Computed values

Formula & System & Method & Remark & XPS chemical shift of Hf 4f7/2 from the substrate component [eV] & Initial-state contribution to the Hf 4f7/2 core-level shift relative to the substrate peak [eV] & Final-state (screening) contribution to the Hf 4f7/2 binding energy shift from the substrate line [eV] \\
\hline
non-crystalline HfO$_{2}$ carrying 6.7 fluorine atoms per nm² of surface & surface Hf atom (bonded to 5 O and F, and to Cl of the adsorbate; 3.3 Å below the adsorbate-free surface's top heavy atom) beside intact adsorbed AlMe2Cl, θ = 0.84 nm⁻² & r2SCAN ΔSCF on r2SCAN+rVV10 geometries & its lab check passed, but had no case like this; one small patch, and a learned potential made the glass; the surface is metastable, as it has a lower form; less sure for a transition metal in a compound & 0.82 & 0.78 & 0.04 \\